Computed values

With r²SCAN, we obtain for cobalt disilicide (CoSi2) [Fm-3m, #225] (fluorite-type structure, under a constant hydrostatic pressure of 4 GPa, in shear on (001) along [110], other stresses relaxed, stress and strain counted from the hydrostatic state) (remark: past the first instability in r2SCAN) a Si–Si distance for the most elongated Si–Si neighbor pair under 14% shear strain of 2.846 angstrom.
Calculations on Si [Fd-3m] (under a constant hydrostatic pressure of 8 GPa, in tension along [100], other stresses relaxed, stress and strain counted from the hydrostatic state) with r²SCAN yield a d(Si–Si) (most elongated Si–Si bond, tensile strain ε = 0%) of 2.301 angstrom, a d(Si–Si) (most elongated Si–Si bond, tensile strain ε = 1%) of 2.304 angstrom, a d(Si–Si) (most elongated Si–Si bond, tensile strain ε = 2.5%) of 2.308 angstrom, a d(Si–Si) (most elongated Si–Si bond, tensile strain ε = 5%) of 2.317 angstrom, a d(Si–Si) (most elongated Si–Si bond, tensile strain ε = 7.5%) of 2.328 angstrom and a d(Si–Si) (most elongated Si–Si bond, tensile strain ε = 10%) of 2.340 angstrom.